| formula | case | method | remark | projectile depth at 25.6 fs [Å] | projectile depth at 48.5 fs [Å] | projectile depth at 123 fs [Å] | projectile depth at 207 fs [Å] | projectile depth at 276 fs [Å] | projectile depth at 333 fs [Å] |
|---|---|---|---|---|---|---|---|---|---|
| clean Si(100) surface with the p(2×2) buckled-dimer reconstruction | one impact of a neutral 75 eV Ar atom, arriving at 90° to the surface plane, directed at a point 0.1 Å from the highest silicon atom, line of approach 0.10 Å from top Si and 1.82 Å from Si 1.4 Å down from the top, target at 0 K, depths beneath the host's outermost atom, negative toward the vacuum | r2SCAN molecular dynamics | one trajectory, not a mean | -0.54 | 0.00 | 0.73 | 0.46 | -0.56 | -1.75 |